First-principles data

compound; space group; case; functional; remark; surface energy γ [J/m^2]
(001) Nb38O39Ru surface; #47; -; r2SCAN meta-GGA; -; 1.45
(111) C15 Co2Hf surface; #227; -; r2SCAN meta-GGA; -; 2.70
(311) Mn7O8 surface; #225; -; r2SCAN meta-GGA; may be polar; 1.17
(011) ordered Cs1.875Na0.125PdI2Cl4 surface; #8; -; r2SCAN meta-GGA; -; 0.12
(001) MoTaW2 surface; #71; -; r2SCAN meta-GGA; -; 3.26
(111) Al2Pd surface; #225; -; r2SCAN meta-GGA; -; 1.25
(2-1-11) Cu2Mg8S9 surface; #162; -; r2SCAN+rVV10; -; 0.78
LiY2AgTe4; P-4; (110) surface; r2SCAN+rVV10; -; 0.60
BaSrIrTaO6; F-43m; (111) surface; r2SCAN meta-GGA; may be polar; 1.54
sodium lanthanum titanate (NaLaTi2O6); #155; (01-15) facet; r2SCAN meta-GGA; -; 1.00
BaLaAg10; Pmmm; (010) surface; r2SCAN meta-GGA; -; 0.84
Ti4Au6N3; R-3m; (0001) surface; r2SCAN meta-GGA; -; 0.96
strontium gallium tantalate (Sr2GaTaO6); #87; (121) facet; r2SCAN meta-GGA; -; 1.31
(001) Si2Ta3 surface; #121; -; r2SCAN meta-GGA; -; 2.24
Zr2VMnGe2; P-4m2; (001) surface; r2SCAN meta-GGA; -; 1.90
(001) NiPd5Ti2 surface; #63; spin-restricted; r2SCAN meta-GGA; -; 1.77
(0001) Ga2InSe3 surface; #162; -; r2SCAN+rVV10; -; 0.12
erbium(II) chloride (ErCl2); #160; (11-20) facet; r2SCAN+D4; -; 0.58
(10-2) OsP4Si2 surface; #7; -; r2SCAN meta-GGA; -; 1.47
(311) Pb7Tl surface; #225; -; r2SCAN meta-GGA; -; 0.33
(2-1-12) Co7Ni2 surface; #162; -; r2SCAN meta-GGA; -; 2.54
(001) BiCaO6VZn surface; #11; -; r2SCAN meta-GGA; -; 0.64
(0001) gamma-Ni31Si12 surface; -; spin-restricted; r2SCAN meta-GGA; -; 2.11
(01-12) Ba9O2Pd6 surface; #146; -; r2SCAN meta-GGA; -; 0.50
(11-2) GaNi10V3 surface; #12; -; r2SCAN meta-GGA; -; 2.19
Cs4ZnSe3; P213; (110) surface; r2SCAN+rVV10; -; 0.30
La2RuVO6; P21/c; (110) surface; r2SCAN meta-GGA; -; 1.52
InPO4; P3121; (10-11) surface; r2SCAN meta-GGA; perhaps lowered by a distortion; 0.76
(221) Lu2NiSi6 surface; #12; spin-restricted; r2SCAN meta-GGA; -; 1.51
niobium oxide phosphate (NbO(PO4)); #33; (100) facet; r2SCAN meta-GGA; -; 1.03
(110) LaNi4Rh surface; #65; -; r2SCAN meta-GGA; -; 1.87
(112) Ga5HfIr surface; #123; -; r2SCAN meta-GGA; -; 0.94